{"formula": "PbCdS2O6", "sg": "Pm", "case": "on the lattice of PbCdSe2O6", "xc": "PBE0@PBE", "theoretical minimum vertical band gap [eV]": 5.047}
{"formula": "ordered In₀.₂₅Ga₀.₅Sc₀.₂₅N", "sg": "P4̄2m", "xc": "GFN1-xTB (tight binding)", "atomic volume [Å3/atom]": 11.9}
{"formula": "ordered Ta₀.₅Nb₀.₅N", "sg": "Amm2", "case": "Amm2 ordering, 58% unlike pairs", "xc": "DFT-PBEsol", "lattice parameter a [Å]": 5.731, "lattice parameter b [Å]": 2.930, "c-axis lattice parameter [Å]": 15.22, "density [g cm⁻³]": 11.77, "mean distance to the closest neighbouring atom [Å]": 2.214}
{"formula": "tetragonal LaOCl", "sg": "P4/nmm", "xc": "PET-OMat-S+D3(BJ) (machine-learned potential)", "min. optical phonon freq. at Γ (imag. as negative) [cm⁻¹]": 112.0}
{"formula": "ordered AlP₀.₂₅As₀.₂₅Sb₀.₅", "sg": "P3m1", "xc": "PET-MAD-S 1.6 (machine-learned potential)", "min. optical phonon freq. at Γ (imag. as negative) [cm⁻¹]": 47.21}
{"formula": "Pb2TiNbO6", "sg": "P4/mmm", "xc": "DFT-PBEsol", "ΔEf [eV per atom]": -2.25}
{"formula": "PbSi7C4Ge4", "sg": "P3m1", "xc": "SevenNet-l3i5 (machine-learned potential)", "ΔEf [eV per atom]": 0.39}
{"formula": "Si₅C₃Ge₂", "sg": "Imm2", "case": "+1% [001] uniaxial strain", "xc": "GFN1-xTB (tight binding)", "remark": "doubtful: it relaxed to a cell whose proportions differ from the given one's by over 8%", "average DOS within approximately ±0.2 eV of the Fermi level [states/eV per atom]": 0.060, "energy relative to the unstrained structure [meV/atom]": 0.641, "axial stress under uniaxial loading (tensile positive) [GPa]": 1.343}
{"formula": "PrNiIn₄", "sg": "Cmcm", "xc": "DFT-PBE", "atomic volume [Å3/atom]": 23.1}
{"formula": "Al2PAs", "sg": "R3m", "xc": "DFT-PBE", "density [g cm⁻³]": 2.995, "mean distance to the closest neighbouring atom [Å]": 2.410, "lattice parameter a [Å]": 3.972, "c-axis lattice parameter [Å]": 19.46, "mean distance d_avg of the 4 nearest atoms from the Al site [Å]": 2.433}
{"formula": "ordered Zr₀.₂₅Ti₀.₇₅O₂", "sg": "P4̄m2", "case": "+0.75% [110] uniaxial strain", "xc": "PET-OMat-S (machine-learned potential)", "atomic volume [Å3/atom]": 12.4}
{"formula": "alpha-silver(II) fluoride", "sg": "Pbca", "case": "ε_biax = +1% in the (001) plane", "xc": "r2SCAN+D3(BJ)", "longest Ag–neighbour distance in the first coordination sphere [Å]": 2.099, "strain perpendicular to the (001) plane [%]": -1.346}
{"formula": "Cd₂FeClBr₅", "sg": "P3m1", "xc": "rVV10", "density [g cm⁻³]": 4.852, "mean distance to the closest neighbouring atom [Å]": 2.738, "lattice parameter a [Å]": 3.923, "c-axis lattice parameter [Å]": 18.38, "mean distance d_avg of the 6 nearest atoms from the Cd site [Å]": 2.776}
{"formula": "La₂PtZnGe₂", "sg": "P6̄m2", "xc": "DFT-PBE", "average DOS within approximately ±0.2 eV of the Fermi level [states/eV per atom]": 0.600}
{"formula": "CaHfO₃ (calcium hafnate)", "sg": "Pm3̄m", "case": "using the CaTiO₃ cell parameters", "xc": "DFT-PBEsol", "theoretical minimum vertical band gap [eV]": 3.718}
{"formula": "ordered Zn₀.₂₅Cd₀.₂₅Hg₀.₅S₀.₅Te₀.₅", "sg": "P3m1", "xc": "DFT (LDA)", "atomic volume [Å3/atom]": 27.3}